First-principles data

Within HSE06@PBE, a sheet of PbGe3SSe2Te (remark: doubtful) is found to have an ionization potential (IP) of 4.56 eV.